Computed values

Formula; Symmetry; System; Functional; Remark; Result
monoclinic Ga2AlAsTe3 (010); Cm; 6.1 Å film; MS0; -; IP 4.76 eV
Hf3Zr4TiN8; R-3m; Cl substituting for N (next to 3 Hf and 3 Zr), 1 in 16; HISS; -; N(E) within ~0.4 eV of EF 0.281 states/eV per atom
InSn3; -; (0001) film, about 11 Å thick, with Ga for the outermost In; PBEsol; -; work function φ 4.20 eV
beta-niobium hemicarbide; P-31m; -; HSE06; -; N(E) within ~0.4 eV of EF 0.342 states/eV per atom
tetragonal PuIn (101); P4/mmm; 10.5 Å film; TASK; -; work function φ 3.22 eV
monoclinic Ta4Nb3VC8; P2/m; neutral oxygen at an interstitial site (O(i)), 32-atom cell; PBEsol; -; N(E) within ~0.4 eV of EF 0.347 states/eV per atom
Pt8Ag; P-31m; (0001) surface, 6.8 Å film; MS1; doubtful: it includes the strain energy of another functional's geometry; surface energy γ 1.80 J/m²
Pd5Si; Cmcm; neutral Pd vacancy (next to 10 Pd and 3 Si), 36-atom cell; PBEsol; -; N(E) within ~0.4 eV of EF 0.732 states/eV per atom